Computed values

| Formula | Space group | Case | observed | Theory | Remark | Result |
|---|---|---|---|---|---|---|
| monoclinic InGaTe$_{3}$ | Cc, No. 9 | - | - | r²SCAN+rVV10 | - | density 5.59 g/cm³; formation energy ΔE$_{cp}$ relative to the most competing phases 8 meV atom⁻¹; cohesive energy (E$_{coh}$) 3.01 eV/atom |
| triclinic Cd$_{15}$SnGe$_{16}$N$_{32}$ | P1, No. 1 | start: r²SCAN | - | GW (G0W0@r²SCAN) | - | calculated band gap 0.73 eV |
| rhombohedral Mg$_{5}$TeSe$_{3}$S | R-3m, No. 166 | - | - | r2SCAN meta-GGA | - | density 4.09 g/cm³; formation energy ΔE$_{cp}$ relative to the most competing phases 57 meV atom⁻¹; cohesive energy (E$_{coh}$) 3.51 eV/atom |
| hexagonal Ba$_{3}$Pt$_{4}$Au$_{11}$ | P-62m, No. 189 | - | - | r2SCAN meta-GGA | - | density 14.51 g/cm³; formation energy ΔE$_{cp}$ relative to the most competing phases 18 meV atom⁻¹; cohesive energy (E$_{coh}$) 4.18 eV/atom; N(E$_{F}$) 0.22 per eV per atom |
| trigonal MnTe$_{2}$ | P-3m1, No. 164 | - | MnTe2 (pyrite, Pa-3): bulk modulus = 32.4 GPa | r²SCAN+U | - | bulk modulus B 28 GPa |
| cubic Dy$_{5}$Lu$_{3}$Ir$_{2}$In$_{2}$ | F-43m, No. 216 | - | - | DFT (PBEsol) | - | ΔE$_{f}$ -0.58 eV/atom |
| orthorhombic CaYAlO$_{4}$ | Cmc2$_{1}$, No. 36 | - | - | HSE06 hybrid DFT | - | calculated band gap 5.62 eV |
| monoclinic Hg$_{3}$TeSe$_{2}$ | Cc, No. 9 | - | - | r²SCAN+rVV10 | - | volume per atom 30.8 Å³/atom |
| hexagonal Sc$_{2}$Tc$_{3}$Si | P6$_{3}$/mmc, No. 194 | - | - | r2SCAN meta-GGA | - | net magnetic moment μ 0.00 μ_B/atom |
| rhombohedral Sr$_{4}$TiO$_{6}$ | R-3c, No. 167 | - | - | r2SCAN meta-GGA | - | ΔE$_{f}$ -3.15 eV/atom |
| Ag4HgGe2S7 | Cc | - | - | HSE06 hybrid DFT | - | calculated band gap 1.64 eV |
| tetragonal Pt$_{5}$ZnSe | P4/mmm, No. 123 | - | - | r2SCAN meta-GGA | - | net magnetic moment μ 0.00 μ_B/atom |
| triclinic BiZnHf$_{2}$Ti$_{3}$NbO$_{16}$ | P-1, No. 2 | - | - | r²SCAN+rVV10 | - | ΔE$_{f}$ -2.91 eV/atom |
| monoclinic KCu$_{3}$Zr$_{2}$O$_{6}$ | C2/m, No. 12 | - | - | HSE06 hybrid DFT | - | calculated band gap 3.54 eV |
| KBe6IBr12 | R-3 | - | - | r²SCAN+rVV10 | - | net magnetic moment μ 0.00 μ_B/atom |
| perovskite NdCuO$_{3}$ | Pnma, No. 62 | - | - | r2SCAN meta-GGA | 4f moments left out | highest magnetic moment on any atom 0.73 Bohr magnetons; saturation magnetization 0.00 T; energy by which FM order is favored over the best competing order -115 meV per magnetic atom |